Calculated properties

| Compound | Method | Result |
|---|---|---|
| P_Si point defect in layer 1 of Si₀.₅Ge₀.₅/a-Ti₀.₆₂(Si,Ge)0.38 interface sample 1 (site 3, coordination environment: 2 Ti, 1 Ge, 2 Si) | r2SCAN (VASP, relaxed) | segregation energy ΔE_seg vs. bulk -1.22 eV; change in electron barrier height (ΔΦB,n) -0.190 eV; dopant-induced volume change -1.94 Å3 |
| B for Si in plane 2 (site 1, with 4 Si as neighbours) at a contact of amorphous Ti0.50Si0.50 on Si, sample 23 | r2SCAN (our DFT code, on VASP's structure, k points: 4) | segregation energy ΔE_seg vs. bulk -0.68 eV; change in electron barrier height (ΔΦB,n) 0.170 eV |